Simulation summary

| Formula | Space group | Case | Theory | Remark | Result |
|---|---|---|---|---|---|
| wurtzite GaN | P63mc | F on N's site next to Mg on Ga's site, charge +1, atom: N with 3 Ga at 1.91 to 1.92 Å and 1 Mg at 1.99 Å, 2.0 Å from the defect | r2SCAN ΔSCF | such values missed their lab check | core-level N 1s binding-energy shift (relative to the perfect crystal) -0.29 eV; initial-state part of the N 1s shift (relative to the perfect crystal) -0.42 eV; final-state (screening) part of the N 1s shift (relative to the perfect crystal) 0.13 eV |
| an isolated pair of neutral Mg and Ba atoms | - | lowest electronic state found, relative to the separate atoms | scalar-relativistic LDA | not checked against measurements | interaction energy (0.2 Å apart) 11511.5 eV; interaction energy (0.25 Å apart) 7104.2 eV; interaction energy (0.3 Å apart) 4726.3 eV; interaction energy (0.35 Å apart) 3259.5 eV; interaction energy (0.4 Å apart) 2291.7 eV; interaction energy (0.45 Å apart) 1656.6 eV |
| a-InGaZnO4 (cooling rate 270 K/ps) | - | O atom (bonded to 3 Ga at 1.86 to 1.97 Å), defect-free quenched configuration #4 | LAK on r2SCAN geometries | such values missed their lab check; a learned potential made the glass | quadrupole coupling C_Q of ¹⁷O 5.85 MHz |
| a-Ga-Zn-O (cation ratio Ga:Zn = 1:2) | - | Zn atom (neighbours O at 1.92, 1.97 and 1.98 Å; nearest metal Ga at 2.86 Å; 1.73 Å from the defect) at an O vacancy (charge +1; the missing O was bonded to 2 Ga and 2 Zn; nearest metals Zn at 1.7 Å, Ga at 1.8 Å, Ga at 2.2 Å, Zn at 2.9 Å and Ga at 3.6 Å) | r²SCAN | not checked against measurements; a learned potential made the glass; the isotropic part lacks core polarization; this form is never the stable one in HSE06 | isotropic ⁶⁷Zn hyperfine coupling 115 MHz; principal ⁶⁷Zn hyperfine value (smallest in size) 105 MHz; principal ⁶⁷Zn hyperfine value (middle in size) 109 MHz; principal ⁶⁷Zn hyperfine value (largest in size) 131 MHz |
| NH2/NH-terminated amorphous Si3N4 (4.3 NH2/nm², 4.3 NH/nm²) | - | reaction N-[C6H12BO2]* + MoO2Cl2 → N-MoOCl2(O[C6H12BO2])* at a full inhibitor layer of pinacolborane (bound by HBpin + H* → BC6H12O2* + H2; 1.7 per nm²), less one molecule per cell,, 1.16 nm² of surface per supercell | r2SCAN+rVV10 | one patch of a glass that a learned potential made; the slab has a lower form | reacting B-O distance at the transition state 1.40 Å; reacting Mo-N distance at the transition state 2.11 Å; reacting B-N distance at the transition state 2.11 Å |
| unimolecular decomposition SiFBr2I⁻ → I⁻ + SiFBr2 in vacuum | - | - | ωB97M-V//ωB97X-D3(BJ) | not checked against measurements | dissociation energy at 0 K 1.48 eV |
| hydroxylated α-Al2O3(0001) (15.3 bridging OH/nm²) | - | band of the skeletal bend at CH bonded to two C (mixed with the skeletal bend at C bonded to three C; one mode per cell) at the reacting site after the step O-H* + Hf(MeCp)2Me(OMe) → O-Hf(MeCp)2(OMe)* + CH4, computational cell 1.4 nm² in area | r2SCAN+rVV10 | the product may have lower forms | share of the named motion in the band 50 % |
| diamond cubic Si | Fd-3m | interstitial Zn (Zn_i), net charge +1, 1 unpaired e⁻, 1E20 defects/cc, free-carrier scattering omitted | PBEsol (partly with r2SCAN force constants) + T-matrix and Boltzmann transport | the same calculation in r2SCAN missed its lab check on dopants that give free carriers; leaves out scattering by the defect's spin or reorientation | reduction of the lattice thermal conductivity at 300 K 50 %; added thermal resistivity at 300 K 7.7 m K/kW |